Computed values

## RbEuTe2O8 in C2/c
r²SCAN results
E_f: -1.70 eV/atom

## Tl5Te2Br in I4/mcm
r²SCAN+rVV10 results
tellurium 5p band centre (filled states only, valence band top at zero): -2.19 eV
Br 4p orbital occupancy per atom: 5.3
bromine 4p band centre (filled states only, valence band top at zero): -3.18 eV

## KAg3HfS4 in P-43m
r²SCAN+rVV10 results
main component Vzz of the EFG tensor at K: 0.00 ×10²¹ V/m²
main component Vzz of the EFG tensor at Ag: -3.89 ×10²¹ V/m²
EFG asymmetry parameter η at the Ag site: 0.00
main component Vzz of the EFG tensor at Hf: 0.00 ×10²¹ V/m²
main component Vzz of the EFG tensor at S: -5.76 ×10²¹ V/m²
EFG asymmetry parameter η at the S site: 0.00

## C8H8Cl3N3O4S2 in P-1
r²SCAN+rVV10 results
hole effective mass along a direction 23° from [1−10]: 10 m_0
m* of holes at 19° from the normal to (001): 26 m_0